Simulation summary

At the DFT (r2SCAN) level, an O atom (bonded to 2 In, 1 Ga and 1 Zn; 3.35 Å from the defect) at an O vacancy (charge 0; the missing O was bonded to 1 In, 1 Ga and 1 Zn; nearest metals Zn at 1.5 Å, Ga at 1.7 Å, In at 2.7 Å, Zn at 3.2 Å and Zn at 3.4 Å) in amorphous In-Ga-Zn oxide (In:Ga:Zn = 5:1:6) (remark: such values missed their lab check; a learned potential made the glass; it may ionize in a larger cell) shows an oxygen-17 quadrupolar coupling C_Q of 2.11 MHz and an EFG asymmetry parameter η of 0.65.

According to hybrid DFT (HSE06), Br adsorbed on free-standing single-layer h-BN (remark: lacks dispersion, which matters here; such sites, shapes and spins missed their lab check) has a Br–B bond length to the nearest neighbor (q = -1) of 3.04 Å and a QB(Br) at q = -1 of -0.89 e.

At the HSE06 on r2SCAN geometries level, an O atom (bonded to 1 Ga and 3 Zn; 3.93 Å from the defect) at interstitial H (charge +1; as a hydroxyl; nearest metals Zn at 2.4 Å, In at 2.6 Å, In at 2.7 Å, Zn at 2.9 Å and Zn at 3.0 Å) in amorphous InGaZnO4 (cooled at 3 K/ps) (remark: such values missed their lab check; a learned potential made the glass) shows an oxygen-17 quadrupolar coupling C_Q of 1.97 MHz.

According to HISS, a stack of SiO2 on Si(110) (model 2) (interface 1) (remark: one small model of the interface; the same calculation in HSE06 missed its lab check) has a valence band offset, E_VBM(Si) − E_VBM(a-SiO2) of 4.13 eV and a CB offset for electrons in silicon at the barrier of amorphous SiO2, EC(a-SiO2) − EC(Si) of 3.01 eV.

At the DFT (r2SCAN) level, an O atom (bonded to 4 Zn; 2.72 Å from the defect) at interstitial H (charge +1; as a hydroxyl; nearest metals Zn at 2.3 Å, Zn at 2.4 Å, Zn at 2.5 Å, Zn at 2.6 Å and In at 2.7 Å) in a-InGaZnO (In:Ga:Zn = 1:1:4) (remark: not checked against measurements; a learned potential made the glass; without the cell's charged background, about 0.2 eV higher per unit of positive charge; with the core hole its sign may differ) shows an initial-state O 1s binding energy relative to the average for oxygen in the defect-free film of -0.25 eV and a change in the atom's initial-state O 1s binding energy on introducing the defect of 0.05 eV.

According to detailed balance with unit sticking on optB88-vdW//rev-vdW-DF2, HI adsorbed on the Al/Co-terminated CoAl(110) surface (remark: the same calculation in rev-vdW-DF2 missed its lab check on binding energies) has a log10 of the desorption rate constant in s⁻¹ at 200 °C of 8.6, a log10 of the desorption rate constant in s⁻¹ at 300 °C of 9.6 and a log10 of the desorption rate constant in s⁻¹ at 400 °C of 10.3.

According to rev-vdW-DF2, cod adsorbed on Pt(111) (cod: 1,5-cyclooctadiene) has an adsorption zero-point energy difference, adsorbed minus free state of 0 eV, an adsorbate net charge from Bader charge analysis of 0.16 e, a change in work function due to adsorption of one adsorbate per 1.29 nm² of -1.17 eV and a maximum harmonic vibrational wavenumber of the adsorbate of 2969 cm-1.

According to r2SCAN+rVV10, wurtzite-type AlN with calcium substituted on 16.7% and hafnium on 16.7% of the cation sites ((0001) thin film under -2% biaxial strain, one quasirandom Al32Ca8Hf8N48 supercell, monodomain state) (remark: this method missed its lab check) has an out-of-plane d33,f of a substrate-clamped film of 4.93 pm/V.

At the DFT (r2SCAN) level, a Zn atom (neighbours O at 1.91, 1.95 and 2.09 Å; H at 1.67 Å; nearest metal Zn at 2.91 Å; 1.67 Å from the defect) at interstitial H (charge -1; as H on metal; nearest metals Zn at 1.7 Å, In at 2.0 Å, Zn at 3.0 Å, In at 3.0 Å and Zn at 3.5 Å) in a-InGaZnO (In:Ga:Zn = 2:1:3) (remark: such values missed their lab check; a learned potential made the glass; usually not the lowest form at this charge) shows a ⁶⁷Zn NMR quadrupolar coupling parameter C_Q of -19.6 MHz and an EFG asymmetry parameter η of 0.43.

At the r2SCAN-D4/SMD//B3LYP-D4 level, H2O2 + SiHF(OH)2 → H2O + SiF(OH)3 (in water) (1 M undissociated species in pure water, implicit solvent only) (remark: checked against only a few measurements) shows a free energy of reaction ΔGr (T = 25 °C) of -443.5 kJ mol⁻¹.

At the DFT-PBEsol level, antipolar orthorhombic (Pbca) Hf0.5Zr0.5O2 with La on 12.5% of the cation sites and F on 6.25% of the anion sites (stress-free, one quasi-random Hf14Zr14La4O60F4 cell) (remark: not checked against measurements) shows a minimum pseudocubic lattice parameter of 5.105 Å, a pseudocubic lattice parameter bpc, with apc ≤ bpc ≤ cpc of 5.161 Å and a longest pseudocubic lattice constant of 5.290 Å.

At the ωB97M-V//ωB97X-D3(BJ) level, the gas-phase dissociation Fe(dmbd)⁺ → Fe⁺ + dmbd (dmbd: 2,3-dimethylbutadiene) (remark: not checked against measurements; a ground state's spin is unsure) shows a dissociation energy (T = 0 K) of 2.81 eV.

According to optB88-vdW//rev-vdW-DF2, the reaction cyclo[CH(SiI)CHCHCHCH]* → (Cp)* + SiI* on Si-terminated IrSi(011) (axes b < a < c) (remark: the same calculation in rev-vdW-DF2 missed its lab check; no saddle, as the path falls straight to the products; further bonds break past the saddle) has a ΔE_max of the proposed path vs. adsorbed reactant of 0.42 eV.

At the scalar-relativistic r2SCAN level, an isolated pair of neutral Al and Hg atoms (lowest electronic state found) shows an energy spacing of the two most stable electronic configurations identified at an interatomic distance of 0.25 Å of 0.46 eV, an energy spacing of the two most stable electronic configurations identified at an interatomic distance of 0.35 Å of 0.07 eV, an energy spacing of the two most stable electronic configurations identified at an interatomic distance of 0.5 Å of 0.29 eV, an energy spacing of the two most stable electronic configurations identified at an interatomic distance of 0.8 Å of 0.33 eV, an energy spacing of the two most stable electronic configurations identified at an interatomic distance of 0.9 Å of 0.24 eV and an energy spacing of the two most stable electronic configurations identified at an interatomic distance of 1.1 Å of 0.69 eV.

According to scalar-relativistic r2SCAN, an isolated pair of neutral Ga and Au atoms (lowest electronic state found, the interaction energy over the bare nuclei's repulsion) (remark: not checked against measurements) has a screening function at r = 1.4 Å of 0.00115, a screening function at r = 1.5 Å of 0.000718, a screening function at r = 1.6 Å of 0.000416, a screening function at r = 1.8 Å of 5.3e-05, a screening function at r = 2 Å of -0.000123 and a screening function at r = 2.2 Å of -0.000204.

According to r2SCAN-D4//ωB97X-D3(BJ), the gas-phase dissociative electron attachment e⁻ + SiH2(OMe2) → SiH(OMe2) + H⁻ (remark: not checked against measurements) has a reaction threshold energy from thermochemistry at 0 K of 2.49 eV.

According to transition-state theory on rev-vdW-DF2//r2SCAN+rVV10, the reaction Hf(NEtMe)4 → Hf(NEtMe)3* + NEtMe* (Hf(NEtMe)4 = tetrakis(ethylmethylamido)hafnium) at a full inhibitor layer of aniline (bound by aniline → C6H6N* + ½ H2; 1.9 per nm²) on clean Ru(0001) (1.57 nm² surface unit cell, gas-phase pressure of 10 Pa) (remark: not checked against measurements; with estimated vibrations) has a log10 of the rate constant from the adsorbed state in s⁻¹ at 250 °C of -5.7.

At the transition-state theory on optB88-vdW//r2SCAN+rVV10 level, the reaction RuCpEt(CO)2 → RuC9H10O2* (in which the surface's Si-N bond parts; RuCpEt(CO)2 = dicarbonyl(cyclopentadienyl)(ethyl)ruthenium) at a full inhibitor layer of acetylacetone (enol) (bound by Hacac + NH2* → C5H7O2* + NH3; 3.4 per nm²) on a-Si3N4 with 4.3 NH2/nm² and 4.3 NH/nm² (1.16 nm² surface unit cell, gas-phase pressure of 10 Pa) (remark: not checked against measurements; from a constrained structure, not a true saddle; its edge-sharing tetrahedra may be unusually reactive; one patch of a glass that a learned potential made; the final products' energy is unknown; the slab has a lower form; with estimated vibrations) shows a log10(r_net / s⁻¹) per site at 150 °C, competing reactions neglected of -57.5, a log10(r_net / s⁻¹) per site at 250 °C, competing reactions neglected of -47.1 and a log10(r_net / s⁻¹) per site at 350 °C, competing reactions neglected of -39.9.

At the ωB97M-V/SMD//B3LYP-D4 with no outer waters level, the [SbF(OH)4]²⁻ anion in water (distorted tetragonal pyramidal, singlet) shows a HOMO energy of -8.104 eV, an E_LUMO (possibly a diffuse state) of 1.141 eV, a Gibbs energy of solvation in a continuum solvent of -891.3 kJ mol⁻¹ and a dipole moment about the center of mass of 2.58 D.

At the HISS + transition-state theory with r2SCAN prefactors level, O-site vacancy in 1:2 In:Ga amorphous oxide (cation atomic ratio) (remark: a learned potential made the glass; not checked against measurements) shows a sample-to-sample standard deviation of the diffusion activation energy, charge +2, 100–400 °C of 0.46 eV.

According to RPBE, interstitial O at the coincidence interface of NiAl(110) with O-terminated α-quartz SiO2(0001) (areal solute density 1/1.74 nm⁻², commensurate 15:8 surface cells, θ = 30°, ε(SiO2) = 2.9%, 0.8%) (remark: the same calculation in r2SCAN missed its lab check; an idealized interface, with no sites tried inside the SiO2; the partner has distorted; the fracture surfaces are metastable; the conductor would break within itself first; the bare oxygen-rich face may have a lower form) has a ΔW_sep per solute atom (Rice-Wang), solute on the NiAl fracture surface, negative for embrittlement of -0.96 eV.

According to harmonic transition-state theory on r2SCAN+rVV10//rev-vdW-DF2, cyclo[CH(SiCl3)CHCHCHCH]* → Cp(ads) + SiCl3* on the Ni/Si-terminated (111) surface of NiSi (remark: the same calculation in rev-vdW-DF2 missed its lab check on barriers) has a decadic logarithm of the forward rate coefficient in s⁻¹ at 200 °C of -2.2, a decadic logarithm of the forward rate coefficient in s⁻¹ at 300 °C of 0.6, a decadic logarithm of the forward rate coefficient in s⁻¹ at 400 °C of 2.6, a log10 of the reverse reaction rate per site in s⁻¹ at unit coverages and 300 °C of -6.8 and a log₁₀ of the surface reaction probability per collision from the gas phase at 300 °C of -0.1.

At the r2SCAN-D4//ωB97X-D3(BJ) level, the gas-phase dissociative ionization e⁻ + Zr(OEt)3 → Zr(OEt)2⁺ + OEt + 2 e⁻ (remark: not checked against measurements; a structure keeps a stray imaginary mode) shows a reaction threshold energy from thermochemistry at 0 K of 10.56 eV.

According to B3LYP-D4/C-PCM, the first reaction intermediate formed when the HF2⁻ ion cleaves the Sc-O bond of Sc(OH)2(H2O)-OSc(OH)2(H2O) (a model cluster for Sc2O3) in aqueous solution (3 further explicit waters, etchant at 1 mol/L, a path on which the metal first binds the new group; at this point: with the bond whole and a new group other than water on the metal) has a Sc(central)–O(leaving) bond length of 2.173 Å, a Sc-F bond length (entering group) of 1.966 Å and an angle between the newly formed bond and the leaving-group bond of 174 degrees.